DFT results

C12H12CdN10O2 (#14) was studied in r2SCAN+rVV10, where its calculated bandgap energy equals 3.6 eV. Within HSE, Cs1 F6 K3 Rb2 (#12) is found to have a calculated bandgap energy of 7.7 eV. Within HSE, YInI6 (C2) is found to have a calculated bandgap energy of 2.4 eV. F5 Ga1 Mg1 (#19) was studied in HSE, where its calculated bandgap energy equals 8.1 eV.